| crystal | case | functional | remark | ΔE$_B$(Zn 2p) with respect to the pristine-film Zn average [eV] |
|---|---|---|---|---|
| amorphous InGaZnO4 of low density (4.75 g/cm³) | Zn atom (neighbours O at 1.94, 1.96, 2.00 and 2.21 Å; nearest metal Ga at 3.08 Å; 2.61 Å from the defect) at interstitial H (charge +1; as a hydroxyl; nearest metals Zn at 2.6 Å, In at 2.6 Å, In at 2.7 Å, Ga at 3.3 Å and Ga at 3.6 Å) | HSE06 ΔSCF on r2SCAN geometries | not checked against measurements; a learned potential made the glass; includes a lasting rearrangement of the glass; without the cell's charged background, about 0.2 eV higher per unit of positive charge | 0.44 |